{"formula": "rhombohedral Sc4RhPdGa2", "sg": "R-3m, #166", "xc": "r2SCAN", "lightness in the CIE L*a*b* color space": 64, "a*": 2, "CIE b*": -4, "C*_ab": 5}
{"formula": "In2Ga9Al", "sg": "P4/mmm", "xc": "r2SCAN", "lightness in the CIE L*a*b* color space": 96, "a*": 0.00, "CIE b*": 0.00, "C*_ab": 0.00}
{"formula": "monoclinic Pd2Cu2Au", "sg": "C2/m, #12", "xc": "r2SCAN", "lightness in the CIE L*a*b* color space": 81, "a*": 1, "CIE b*": 5, "C*_ab": 5}
{"formula": "rhombohedral PdAuS2", "sg": "R-3m, #166", "xc": "r2SCAN", "lightness in the CIE L*a*b* color space": 71, "a*": 3, "CIE b*": -1, "C*_ab": 3}
{"formula": "Y4InTe2Se", "sg": "P2/m", "xc": "r2SCAN+rVV10", "lightness in the CIE L*a*b* color space": 66, "a*": -1, "CIE b*": 6, "C*_ab": 6}
{"formula": "tetragonal La2ZrIr3Ge4", "sg": "P-4m2, #115", "xc": "r2SCAN", "lightness in the CIE L*a*b* color space": 72, "a*": 0.00, "CIE b*": -3, "C*_ab": 3}
{"formula": "tetragonal Ba2LuO4", "sg": "I4/mmm, #139", "xc": "r2SCAN", "lightness in the CIE L*a*b* color space": 57, "a*": 2, "CIE b*": 54, "C*_ab": 54}
{"formula": "NbRhZn2", "sg": "F-43m", "xc": "r2SCAN", "lightness in the CIE L*a*b* color space": 84, "a*": 2, "CIE b*": 6, "C*_ab": 7}
{"formula": "tetragonal Pt9ZnIn2", "sg": "P4/mmm, #123", "xc": "r2SCAN", "lightness in the CIE L*a*b* color space": 86, "a*": -6, "CIE b*": 7, "C*_ab": 9}
{"formula": "hexagonal TiTaCAs", "sg": "P63mc, #186", "xc": "r2SCAN", "lightness in the CIE L*a*b* color space": 74, "a*": 3, "CIE b*": 1, "C*_ab": 3}
{"formula": "hexagonal CaPt", "sg": "P63/mmc, #194", "xc": "r2SCAN", "lightness in the CIE L*a*b* color space": 63, "a*": 12, "CIE b*": -3, "C*_ab": 12}
{"formula": "ScAuAl", "sg": "P-62m", "xc": "r2SCAN", "lightness in the CIE L*a*b* color space": 78, "a*": -1, "CIE b*": 2, "C*_ab": 3}
{"formula": "orthorhombic LaCuZn3", "sg": "Cmcm, #63", "xc": "r2SCAN", "lightness in the CIE L*a*b* color space": 83, "a*": 3, "CIE b*": 1, "C*_ab": 3}
{"formula": "orthorhombic VCr2Mn", "sg": "Immm, #71", "xc": "r2SCAN", "lightness in the CIE L*a*b* color space": 78, "a*": 1, "CIE b*": 1, "C*_ab": 1}
{"formula": "hexagonal YPdGa", "sg": "P-6m2, #187", "xc": "r2SCAN", "lightness in the CIE L*a*b* color space": 84, "a*": -6, "CIE b*": 17, "C*_ab": 18}
{"formula": "TaCo9Al2", "sg": "P4/mmm", "xc": "r2SCAN", "lightness in the CIE L*a*b* color space": 79, "a*": 4, "CIE b*": 1, "C*_ab": 4}